Q: What does r²SCAN+rVV10 give for one V atom on free-standing monolayer 1H-WS2 with O in place of one S of the upper face (where it lands from below) (remark: this method missed its lab check)?
A: The h above the central plane of the sheet is -2.89 Å.

Task: estimate the r²SCAN+rVV10 result for one O atom on suspended monolayer hexagonal BN with a 21.8° tilt boundary composed of pentagon and heptagon rings that has B–B bonds (through-sheet diffusion saddle point, relaxed defect differs above and below, one side chosen as upper) (remark: bonds of the sheet break open).
Answer: vertical height above the monolayer's mid-plane -0.09 Å, O Bader charge -1.63 e, magnetic moment in the PAW sphere of O 0.00 μ_B, minimum O(guest)–B(sheet) distance 1.31 Å, largest shift in position of a sheet atom 0.56 Å and host-sheet strain energy E_strain 3.50 eV